The Ti-H pair (Ti on Mo's site and interstitial H) in Mo in Im-3m (108-site supercell, 1.83 Å apart, sharing 2 host neighbours, H beside 3 Mo) was studied in r2SCAN, where its shortest hydrogen-molybdenum distance equals 1.83 Å.